crystal; symmetry; functional; frequency of ⁴⁵Sc's highest NQR line [MHz]
Li2 O1 Sc2; #227; r2SCAN+rVV10; 14.39
Mg2 O1 Sc2; #227; r2SCAN+rVV10; 12.54